Calculated properties

[HSE] orthorhombic ordered In0.5Ga0.5P0.75As0.25 in Cmm2, no. 35: calculated smallest direct gap = 1.485 eV
[HSE] monoclinic ordered Ta5Mo0.5W0.5 in C2/m, no. 12: volume = 18 Å³ per atom
[HSEsol] orthorhombic Zr3MoW2Si3 in Amm2, no. 38: volume = 16 Å³ per atom
[r²SCAN] Sr2OsGa in R3m: resistivity times mean free path, ρλ (along c) = 20.50 10⁻¹⁶ Ω m²
[SevenNet-l3i5 (machine-learned potential)] orthorhombic Ta2WVC4 in Pmm2, no. 25 (remark: without LO-TO splitting): highest zone-center phonon frequency = 710 cm⁻¹
[GGA-PBEsol] Ir3In in Pm-3m: volume = 15 Å³ per atom
[DFT-LDA] trigonal Ba2SeH2 in P-3m1, no. 164, at 2 GPa: volume = 24 Å³ per atom
[r²SCAN] Ba2ZnCdSn2 in C2/m: volume = 33 Å³ per atom